With DFT (PBE), we obtain for the (11-20) surface of Ga2AlAs2Sb (space group P3m1) (10.4 Å film) an ionisation energy of 4.88 eV.
Calculations on a (11-20)-oriented Ga3InSb4 surface (space group R3m) (thickness t = 8.9 Å) with DFT (PBE) yield an ionisation energy of 4.55 eV.
Calculations on a (100)-oriented Ga2InSb3 surface (space group I-4m2) (thickness t = 4.4 Å) with r2SCAN meta-GGA yield an ionisation energy of 4.94 eV.
With DFT (PBE), we obtain for a (010)-oriented Hg2SSe surface (space group Cm) (thickness t = 10.6 Å) an ionisation energy of 5.42 eV.
With DFT (PBE), we obtain for a (001)-oriented barium orthotitanate surface (space group I4/mmm) (thickness t = 13.5 Å) an ionisation energy of 3.24 eV.
Calculations on the (10-10) surface of NiAs-type MgTe (space group P63/mmc) (18.1 Å film) with DFT (PBEsol) yield an ionisation energy of 5.67 eV.
Calculations on a (110)-oriented zinc-blende SnGe surface (d_slab = 10.8 Å, hydrogen termination) with DFT-LDA yield an ionisation energy of 4.55 eV.
In experiments on AlN (P63mc), the ionisation energy is 9.5 eV (air-exposed epitaxial film, unchanged after sputter and anneal, synchrotron ARUPS). Calculations on a (110)-oriented 3C-aluminum nitride surface (thickness t = 4.6 Å) with HSE06@PBE yield an ionisation energy of 6.05 eV.
With HSE06 hybrid DFT, we obtain for a (11-20)-oriented KCsBr2 surface (space group R-3m) (thickness t = 5.0 Å) an ionisation energy of 6.43 eV.
With HSE06@PBE, we obtain for the (100) surface of Nb2CO2Se (space group P21) (5.4 Å film) an ionisation energy of 5.51 eV.
Calculations on a (010)-oriented double perovskite TiLa2MgO6 surface (thickness t = 11.3 Å) with DFT-LDA yield an ionisation energy of 6.03 eV.
Calculations on a (010)-oriented tantalum pentoxide surface (space group Cmmm) (thickness t = 13.1 Å) with r2SCAN meta-GGA yield an ionisation energy of 5.90 eV.